First-principles data

splitting of CC(O)CHC(CF2)O* into co-products CHC(CF2)O* and CCO* on the (111) face of copper | RPBE//rev-vdW-DF2 (remark: not checked against measurements) | ΔE of reaction with adsorbates at infinite separation -0.57 eV
Si(111) with one H bonded to every outermost Si atom, etch step (*Si)SiBr3 → *SiBr + SiBr2(g) (SiBr2 leaving), 1.15 nm² cell | RPBE//r²SCAN+rVV10 (remark: not checked against measurements) | ΔE_rxn before desorption of the products 0.93 eV
clean Ru(0001), reaction HfCp(NMe2)3 → C11H22HfN3* + H* (by C-H scission; HfCp(NMe2)3 = (cyclopentadienyl)tris(dimethylamido)hafnium) at a full inhibitor layer of HCOOH (bound by HCOOH → CHO2* + ½ H2; 7.6 per nm²), 1.57 nm² cell | rev-vdW-DF2//r²SCAN+rVV10 (remark: not checked against measurements; a product has no bond to the surface, and might desorb; the inhibitors move aside, over an unknown barrier) | ΔE, separated reactants → adsorbed products 0.29 eV
vitreous Zr2Al2O7, reaction Al-O + HF → Al-F + H-O of one molecule with one Al-O bond, at one 1.84 Å bond picked for a low transition state, with the attacked Al bonded to 5 O, and the leaving O to 2 Al and 1 Zr at angles of 99° and 106° to the bond | PBE0-D3(BJ) on r²SCAN+rVV10 geometries (remark: the same calculation in r2SCAN+rVV10 missed its lab check on reaction energies; a learned potential made the glass; other bonds change too; the search is unsure in glasses with a metal; the molecule falls apart with no barrier; the attacked bond doesn't fully break) | energy of the product minus that of the free molecule plus the empty glass -1.08 eV
clean W(110), reaction [C4H10O3P]H* + Mo(NtBu)2(NMe2)2 → [C4H10O3P]Mo(NtBu)2(NMe2)* + HNMe2 (Mo(NtBu)2(NMe2)2 = bis(tert-butylimido)bis(dimethylamido)molybdenum) at a full inhibitor layer of butylphosphonic acid (bound by BuPO3H2 → PC4H10O3* + ½ H2; 5.4 per nm²), less one molecule per cell,, 1.48 nm² cell | r²SCAN+rVV10 (remark: not checked against measurements; a product has no bond to the surface, and might desorb; other bonds change too; the reference layer relaxed to a lower form) | energy of the separated products relative to the separated reactants 0.42 eV
non-crystalline HfO2 with 6.7 surface OH groups per square nanometer, reaction tBuCOOH → O2CtBu* + H* (by O-H scission; tBuCOOH = pivalic acid), 1.19 nm² cell | HSE06-D3(BJ)//r²SCAN+rVV10 (remark: not checked against measurements; one patch of a glass that a learned potential made; other bonds change too) | ΔE, separated reactants → adsorbed products -1.72 eV
otherwise Cl-covered Si(001)-2×1, reaction GeCl2(g) → GeCl2* (addition to dangling bonds; the Ge atom bridges the two sites) at the two atoms of one dimer (bare Ge and bare Ge), 2.36 nm² cell | RPBE//r²SCAN+rVV10 (remark: not checked against measurements) | energy of reaction, from isolated reactants to product 0.02 eV
dissociation of adsorbed SiF2N(CH3)2 into adsorbed SiFN(CH3)2 and F on the Ni/Si-terminated NiSi(111) surface | r²SCAN+rVV10//rev-vdW-DF2 (remark: not checked against measurements; the surface itself rearranges) | ΔE of reaction with adsorbates at infinite separation -0.35 eV
otherwise clean Si0.75Ge0.25(001)-(2×1), reaction Cl* + H* → HCl(g) (recombinative desorption) at neighbouring atoms of two dimers in one row (Si-Cl and Si-H), 2.41 nm² cell | rev-vdW-DF2//r²SCAN+rVV10 (remark: not checked against measurements; one random arrangement of the alloy) | reaction energy ΔE_r to the isolated products 2.43 eV
splitting of CH3N(C)CH2* into co-products CH3NC* and CH2* on the (110) face of molybdenum | optB88-vdW//rev-vdW-DF2 (remark: not checked against measurements) | ΔE of reaction with adsorbates at infinite separation -0.89 eV
non-crystalline Al2O3 with 7.2 surface OH groups per square nanometer, reaction OH* + benzotriazole → C6H4N3* + H2O, 1.11 nm² cell | rev-vdW-DF2//r²SCAN+rVV10 (remark: not checked against measurements; one patch of a glass that a learned potential made; other bonds change too; the slab has a lower form) | ΔE, separated reactants → adsorbed products -0.81 eV | energy of the separated products relative to the separated reactants -0.01 eV | energy cost of desorbing the volatile by-product 0.79 eV
bare β-Si3N4(0001) slab, etch step CHF3(g) → CHF (on 1 N) + 2 F (each on 1 Si), with the surface's Si-N parted (CHF3 breaking its C-F bond), 1.50 nm² cell | HSE06-D3(BJ)//r²SCAN+rVV10 (remark: not checked against measurements; the surface is metastable, as it has a lower form) | ΔE_rxn from isolated reactants to product -5.42 eV
dissociation of adsorbed CCCC into 2 adsorbed C2 on the Al-terminated Al3Ti(110) surface | rev-vdW-DF2 (remark: not checked against measurements) | ΔE of reaction with adsorbates at infinite separation 0.28 eV
dehydrated amorphous SiO2 with 1.4 free OH groups per nm² and strained, exposed Si atoms, reaction AsH3 → AsH2* + H* (opening one of the surface's Si-O bonds), 1.45 nm² cell | rev-vdW-DF2//r²SCAN+rVV10 (remark: not checked against measurements; one patch of a glass that a learned potential made; the slab has a lower form) | ΔE, separated reactants → adsorbed products -0.55 eV
non-crystalline Ta2O5 with 4.7 surface OH groups per square nanometer, reaction OH* + Hacac → acac* + H2O (Hacac = acetylacetone (enol)), 1.27 nm² cell | rev-vdW-DF2//r²SCAN+rVV10 (remark: not checked against measurements; one patch of a glass that a learned potential made; the slab has a lower form) | ΔE, separated reactants → adsorbed products -0.93 eV | energy of the separated products relative to the separated reactants -0.75 eV | energy cost of desorbing the volatile by-product 0.18 eV
amorphous TiO2 with 4.1 OH per nm², reaction HfCpCl3 → Hf(C5H5)Cl2* + Cl* (HfCpCl3 = trichloro(cyclopentadienyl)hafnium), 1.46 nm² cell | HSE06-D3(BJ)//r²SCAN+rVV10 (remark: not checked against measurements; one patch of a glass that a learned potential made; the product is barely a minimum) | ΔE, separated reactants → adsorbed products -1.70 eV
loss of one H atom from adsorbed CF3CHO to the Ir(111) surface, leaving CF3CO* and H* | RPBE//rev-vdW-DF2 (remark: not checked against measurements) | ΔE of reaction with adsorbates at infinite separation -0.70 eV
H atom transfer from adsorbed CH2NCH2 to the Si-terminated (112) surface of tetragonal MoSi2, leaving CH2NCH* | r²SCAN+rVV10//rev-vdW-DF2 (remark: not checked against measurements) | ΔE of reaction with adsorbates at infinite separation 0.27 eV
the reaction MoCl5* + H* → MoCl4* + HCl* on Mo/N-terminated β-Mo2N(001) | r²SCAN+rVV10//rev-vdW-DF2 (remark: this method puts whole depositions too far uphill; may include the slab's own magnetism) | ΔE of reaction with adsorbates at infinite separation 1.00 eV
loss of one H atom from adsorbed C2H6 to the Rh(111) surface, leaving C2H5* and H* | optB88-vdW//rev-vdW-DF2 (remark: not checked against measurements) | ΔE of reaction with adsorbates at infinite separation 0.08 eV
splitting of SiClCH3* into CH3* and SiCl* on the C54-TiSi2(111) surface with silicon as the outermost layer | r²SCAN+rVV10//rev-vdW-DF2 (remark: not checked against measurements) | ΔE of reaction with adsorbates at infinite separation 0.47 eV
AlH(CH3)2* → Al(CH3)2* + H* on Al/Ni-terminated NiAl(110) with 8.5 preadsorbed CO per nm², 0.94 nm² cell | r²SCAN+rVV10//rev-vdW-DF2 (remark: this method puts whole depositions too far uphill; the products may have a lower form, or attract) | ΔE of reaction with adsorbates at infinite separation -0.24 eV
dissociation step *CCCC → *CCC + *C on the Al-terminated (100) facet of RuAl | r²SCAN+rVV10//rev-vdW-DF2 (remark: not checked against measurements) | ΔE of reaction with adsorbates at infinite separation 1.22 eV
elementary step CHCHCHCHCH* + * → CHCHCCHCH* + H* on NiSi2(111) with Si termination | r²SCAN+rVV10//rev-vdW-DF2 (remark: not checked against measurements) | ΔE of reaction with adsorbates at infinite separation -0.29 eV